Calculated properties

Q: What does r²SCAN+rVV10 give for Ca3MgSnTe5 (space group P6_3mc, No. 186)?
A: The total magnetic moment per atom is 0.0 Bohr magnetons per atom.

Task: estimate the DFT-r2SCAN result for Cs4BeAl3Ti3O12(AsO4) (space group P1).
Answer: total magnetic moment per atom 0.0 Bohr magnetons per atom

Task: estimate the r²SCAN+rVV10 result for ScSiTe3 (space group P-1).
Answer: total magnetic moment per atom 0.0 Bohr magnetons per atom

Q: What does DFT-r2SCAN give for W2NiPt3 (space group Pmma, No. 51)?
A: The total magnetic moment per atom is 0.0 Bohr magnetons per atom.

Task: estimate the r²SCAN+rVV10 result for PbSnSb2Te2 (space group P3m1, No. 156).
Answer: total magnetic moment per atom 0.0 Bohr magnetons per atom

Task: estimate the DFT-r2SCAN result for La2Ir2O7 (space group Pnnm, No. 58).
Answer: total magnetic moment per atom 0.0 Bohr magnetons per atom

Q: What does DFT-r2SCAN give for Ta41Si23 (space group P422, No. 89)?
A: The total magnetic moment per atom is 0.0 Bohr magnetons per atom.

Q: What does DFT-r2SCAN give for In2Zr6P3Se6 (space group P6_3/m, No. 176)?
A: The total magnetic moment per atom is 0.0 Bohr magnetons per atom.

Q: What does r²SCAN+D4 give for BiGeSe2I (space group R3m)?
A: The total magnetic moment per atom is 0.0 Bohr magnetons per atom.

Q: What does DFT-r2SCAN give for Sc4Mg11Si (space group P2_1/m, No. 11)?
A: The total magnetic moment per atom is 0.0 Bohr magnetons per atom.

Q: What does DFT-r2SCAN give for SrAl47Si16 (space group I4/mmm)?
A: The total magnetic moment per atom is 0.0 Bohr magnetons per atom.

Task: estimate the DFT-r2SCAN result for Zr2Ni3Si5 (space group Ibam, No. 72).
Answer: total magnetic moment per atom 0.0 Bohr magnetons per atom

Task: estimate the HSE06+D3 result for Au4NbSb4P7F48 (space group P1, No. 1).
Answer: total magnetic moment per atom 0.0 Bohr magnetons per atom

Task: estimate the DFT-r2SCAN result for FeSc15O24 (space group R-3, No. 148) (remark: the magnetic order is undecided).
Answer: total magnetic moment per atom 0.1 Bohr magnetons per atom

Task: estimate the DFT-r2SCAN result for K2BaGe4B14N14 (space group P3, No. 143).
Answer: total magnetic moment per atom 0.0 Bohr magnetons per atom

Q: What does r²SCAN+rVV10 give for Ca2Sc2O5 (space group R-3m, No. 166)?
A: The total magnetic moment per atom is 0.0 Bohr magnetons per atom.

Task: estimate the optB86b-vdW result for NbS2Cl2 (space group C2/m, No. 12).
Answer: total magnetic moment per atom 0.0 Bohr magnetons per atom

Task: estimate the DFT-HSE06 result for Ca3Al2Ge3O12 (space group Ia-3d, No. 230).
Answer: total magnetic moment per atom 0.0 Bohr magnetons per atom

Task: estimate the DFT-PBEsol result for ordered Na0.5Li0.5Hf0.5Zr1.5N3 (space group P3_112, No. 151).
Answer: total magnetic moment per atom 0.0 Bohr magnetons per atom

Q: What does DFT-HSE06 give for CuHgBe2InTe5 (space group P1, No. 1)?
A: The total magnetic moment per atom is 0.0 Bohr magnetons per atom.

Task: estimate the DFT-r2SCAN result for Sr4Bi2O9 (space group P2_1/c, No. 14).
Answer: total magnetic moment per atom 0.0 Bohr magnetons per atom

Q: What does DFT-r2SCAN give for RuIr3 (space group R-3m, No. 166)?
A: The total magnetic moment per atom is 0.0 Bohr magnetons per atom.

Q: What does DFT-HSE06 give for La5YSc3Al6HfO23N (space group C2, No. 5)?
A: The total magnetic moment per atom is 0.0 Bohr magnetons per atom.

Task: estimate the DFT-r2SCAN result for Cu3HgTeI3 (space group R3m).
Answer: total magnetic moment per atom 0.0 Bohr magnetons per atom